Calculated properties

MnRuPdGa in F-43m
functional: r2SCAN meta-GGA
occupation n_4s per Ga atom: 1.2
Ga 4s-band center vs. E<sub>F</sub> (occupied states): -7.27 eV
occupation n_4p per Ga atom: 2.3
Ga 4p-band center vs. E<sub>F</sub> (occupied states): -3.84 eV

C<sub>14</sub>H<sub>9</sub>F<sub>3</sub>N<sub>4</sub>O in P-1
functional: r2SCAN+rVV10
hole effective mass along a direction 18° from [11−1]: 0.91 m_e
hole effective mass along a direction 3° from [1−1−1]: 3.3 m_e

Zr<sub>2</sub>GaC in P6<sub>3</sub>/mmc
functional: r2SCAN meta-GGA
imaginary dielectric function ε<sub>2</sub> (interband only) at 0.5 eV: 27
imaginary dielectric function ε<sub>2</sub> (interband only) at 0.75 eV: 21
imaginary dielectric function ε<sub>2</sub> (interband only) at 1 eV: 20
imaginary dielectric function ε<sub>2</sub> (interband only) at 1.25 eV: 18
imaginary dielectric function ε<sub>2</sub> (interband only) at 1.5 eV: 20
imaginary dielectric function ε<sub>2</sub> (interband only) at 2 eV: 16

Sr<sub>3</sub>Au<sub>4</sub>Bi<sub>2</sub> in C2/m
functional: r2SCAN+rVV10
elastic constant C<sub>46</sub>: 0.6 GPa